Computed values

Formula	System	Functional	Remark	Result
reaction MoCp(CO)2(NO)* → Mo(CO)2(NO)* + (Cp)* on Mo(110)	-	optB88-vdW//rev-vdW-DF2	this method puts whole depositions too far uphill	reaction energy (each species adsorbed separately) 0.31 eV
amorphous SiO2 surface bearing 4.1 OH groups per nm²	reaction O-H* + InCp → O-In* + CpH (InCp = (cyclopentadienyl)indium), simulation cell cross-section 1.45 nm²	optB88-vdW//r2SCAN+rVV10	not checked against measurements; one patch of a glass that a learned potential made; the slab has a lower form	reaction energy (from the separated reactants to the adsorbed products) -0.84 eV; reaction energy (from the separated reactants to the separated products) -0.17 eV; desorption energy of the gaseous product 0.67 eV
β-Si3N4(0001) (NH2: 6.0 nm⁻², NH: 6.0 nm⁻²)	etch step (*N)2HfF2 + HCl(g) → (*N)HfClF2 + *NH (HCl breaking the Hf-N back bond; once the site has reacted with 1 HF; Hf in place of the reacting Si atom; the site also has a dative bond to *NH; the site also has a dative bond to *NH2), supercell cross-section 1.50 nm²	r2SCAN+rVV10	not checked against measurements; other bonds change too	reaction energy (from the separated reactants to the product, at the best site found) -1.27 eV
reaction SiN(C(CH3)(NCH3))(CH3)* → Me-amd* + Si* on Si-terminated IrSi(011) (axes b < a < c)	Me-amd: N,N'-dimethylacetamidinate	optB88-vdW//rev-vdW-DF2	not checked against measurements	reaction energy (each species adsorbed separately) 0.33 eV
the reaction SiH2CH2CHCH2* → SiHCH2CHCH2* + H* on Si-terminated PtSi(011) (axes b < a < c)	-	r2SCAN+rVV10//rev-vdW-DF2	not checked against measurements	reaction energy (each species adsorbed separately) -0.66 eV
SiHBr3_ad → SiBr3_ad + H_ad on TiSi2(021) (C49 phase, Si termination, axes b > c > a)	-	rev-vdW-DF2	not checked against measurements	reaction energy (each species adsorbed separately) -0.93 eV
amorphous HfO2 surface bearing 6.7 OH groups per nm²	reaction O-H* + Hf(OtBu)4 → O-Hf(OtBu)3* + tBuOH (Hf(OtBu)4 = tetrakis(tert-butoxo)hafnium) at a full inhibitor layer of acetic acid (bound by AcOH + OH* → C2H3O2* + H2O; 6.7 per nm²), less one molecule per cell,, simulation cell cross-section 1.19 nm²	optB88-vdW//r2SCAN+rVV10	not checked against measurements; a surface atom is drawn up, over an unknown barrier; one patch of a glass that a learned potential made	reaction energy (from the separated reactants to the adsorbed products) -0.78 eV; reaction energy (from the separated reactants to the separated products) -0.29 eV
Ru(0001) at a terrace loading of 1.0 F/nm²	etch step *RuO2 + *F → RuO2F(g) (the Ru is an adatom, and takes F from the terrace), 1.01 nm^2 surface supercell	RPBE//r2SCAN+rVV10	not checked against measurements; the open-shell product is less sure	reaction energy (to the separated products) 2.70 eV; desorption energy of the gaseous product 3.18 eV